Computed values

Within DFT-PBEsol, the band of the antisymmetric deformation of CH3 bonded to Si (6 modes per cell) at the reacting site before the step O-SiMe3* + [AlMe2(OiPr)]2 → O-Al2Me3(OiPr)2* + SiMe4 (earlier: SiMe3(NMe2) binds at O-H and loses NMe2 as HNMe2) on α-cristobalite SiO₂(101) surface with 4.9 single silanol groups per nm² (computational cell 1.6 nm² in area) (remark: not checked against measurements; rough, from few k-points) is found to have a sum of the two in-plane components of the infrared intensity per cell of 6.7 km/mol.

Within DFT-PBEsol, the band of the bend of CH bonded to two C and Ir (mixed with the C-C stretch of CH bonded to two C and Ir; the highest in wavenumber of 5 such; 2 modes per cell) at the reacting site before the step C5H5* + H* → CpH (earlier: CpH dissociates at a bond to H) on bare Ir(111) (1.0 nm² cell) (remark: not checked against measurements) is found to have an infrared intensity per cell for polarization perpendicular to the surface of 0.0 km/mol.

Within r2SCAN+rVV10, the band of the umbrella of CH3 bonded to C (2 modes per cell) at the reacting site after the step ZnEt2 → ZnEt* + Et* on bare Rh(111) (1.0 nm² cell) (remark: not checked against measurements; the product may have lower forms) is found to have an infrared intensity per cell for polarization perpendicular to the surface of 3.3 km/mol.

Within rev-vdW-DF2, the band of the O-H stretch of hydrogen-bonded OH bonded to Al and In (one mode per cell) at the reacting site before the step O-H* + O-AlCl2* → (O)2AlCl* + HCl (earlier: AlCl3 monomer binds at O-H and loses Cl as HCl) on amorphous InGaZnO4 with 6.9 OH per nm² (1.2 nm² cell) (remark: not checked against measurements; one small patch, and a learned potential made the glass; other bonds also changed, which the equation doesn't show) is found to have an infrared intensity per cell for polarization perpendicular to the surface of 190 km/mol.

Within rev-vdW-DF2, the band of the Si-O stretch of OH bonded to Mo and Si (2 modes per cell) at the reacting site after the step O-H* + MoO2Cl2 → O-MoO2Cl* + HCl on OH-terminated 4H-SiC(0001) (one OH per surface Si atom) (computational cell 1.0 nm² in area) (remark: not checked against measurements; an idealized termination; the product may have lower forms) is found to have an infrared intensity per cell for polarization perpendicular to the surface of 18 km/mol.

The band of the bend of OH bonded to Hf (one mode per cell) at the reacting site before the step O-H* + RuCp2 → O-Ru(C5H5)* + CpH on hydroxylated monoclinic HfO2(-111), with 2.3 terminal OH and 2.3 bridging OH per nm² (1.3 nm² cell) was studied in r2SCAN+rVV10 (remark: not checked against measurements), where its infrared intensity per cell for polarization perpendicular to the surface equals 22 km/mol.

Within DFT-PBEsol, the band of the Ge-H stretch of GeH bonded to three Si (one mode per cell) at the reacting site before the step H* + H* → H2(g) (at an adatom and the nearest rest atom (Si-H and Ge-H)) on otherwise clean Si(111)-2×2 with adatoms (computational cell 1.5 nm² in area) (remark: not checked against measurements; rough, from few k-points) is found to have a sum of the two in-plane components of the infrared intensity per cell of 0.2 km/mol.

The band of the O-H stretch of OH bonded to two Al (the lower in wavenumber of 2 such; one mode per cell) at the reacting site before the step O-H* + SiPh(OMe)3 → O-SiPh(OMe)2* + MeOH on OH-terminated α-Al₂O₃(0001) with 15.3 bridging OH nm⁻² (computational cell 1.4 nm² in area) was studied in rev-vdW-DF2 (remark: not checked against measurements), where its infrared intensity per cell for polarization perpendicular to the surface equals 6.2 km/mol.

Within DFT-PBEsol, the band of the antisymmetric N-H stretch of weakly hydrogen-bonded NH2 bonded to Si (2 modes per cell) at the reacting site after the step Ru(dmbd)(CO)3 → Ru(dmbd)(CO)2* + CO (dmbd = 2,3-dimethylbutadiene) on β-Si₃N₄(0001) covered with NH₂ (6.0 nm⁻²) and NH (6.0 nm⁻²) (computational cell 1.5 nm² in area) (remark: not checked against measurements; the product may have lower forms) is found to have an infrared intensity per cell for polarization perpendicular to the surface of 31 km/mol.

The band of the antisymmetric deformation of CH3 bonded to N (mixed with the umbrella of CH3 bonded to N; 12 modes per cell) at the reacting site after the step Ge-H* + Hf(NMe2)4 → Ge-Hf(NMe2)3* + HNMe2 on H–Ge(111) (one Ge–H bond per surface Ge) (computational cell 1.2 nm² in area) was studied in DFT-PBEsol (remark: not checked against measurements; the product may have lower forms), where its infrared intensity per cell for polarization perpendicular to the surface equals 24 km/mol.

The band of the S-H stretch of weakly hydrogen-bonded SH2 bonded to Zn (the higher in wavenumber of 2 such; one mode per cell) at the reacting site before the step S-H* + HfCl4 → S-HfCl3* + HCl on zinc-blende ZnS(110), with one H2S for each top Zn, a third of them split into SH and H (1.2 nm² cell) was studied in rev-vdW-DF2 (remark: not checked against measurements), where its infrared intensity per cell for polarization perpendicular to the surface equals 0.3 km/mol.

Within rev-vdW-DF2, the band of the rock of CH3 bonded to Si (the lower in wavenumber of 2 such; 3 modes per cell) at the reacting site after the step SiMe3* → SiMe2* + Me* (earlier: SiMe3(NMe2) dissociates at its bond to NMe2) on adsorbate-free Ru(0001) (computational cell 1.0 nm² in area) (remark: not checked against measurements; the product may have lower forms) is found to have an infrared intensity per cell for polarization perpendicular to the surface of 9.3 km/mol.

The band of the symmetric C-H stretch of CH3 bonded to N (6 modes per cell) at the reacting site after the step C-H* + Hf(NMe2)4 → C-Hf(NMe2)3* + HNMe2 on diamond(111), with one H on each top C atom (0.9 nm² cell) was studied in rev-vdW-DF2 (remark: not checked against measurements; the product may have lower forms), where its infrared intensity per cell for polarization perpendicular to the surface equals 16 km/mol.

The band of the antisymmetric deformation of CH3 bonded to Si (6 modes per cell) at the reacting site after the step SiMe3(NMe2) → SiMe3* + NMe2* on bare GaN(10-10) (computational cell 1.0 nm² in area) was studied in DFT-PBEsol (remark: not checked against measurements; the product may have lower forms; rough, from few k-points), where its sum of the two in-plane components of the infrared intensity per cell equals 7.0 km/mol.

The band of the antisymmetric Mo-F stretch of F bonded to Al and Mo (mixed with the motion of the slab's own bonds; 2 modes per cell) at the reacting site after the step MoF6 → MoF5* + F* on adsorbate-free Al(111) (computational cell 1.1 nm² in area) was studied in r2SCAN+rVV10 (remark: not checked against measurements; the product may have lower forms; less sure, as it couples to atoms that were held), where its infrared intensity per cell for polarization perpendicular to the surface equals 0.2 km/mol.